DFT results

An ultrathin sheet of ordered In$_{0.5}$Ga$_{0.5}$S$_{0.5}$Se$_{0.5}$ was studied in DFT-PBEsol, where its electron affinity (EA) equals 3.66 eV. A sheet of PbFI was studied in r2SCAN-L, where its electron affinity (EA) equals 4.09 eV.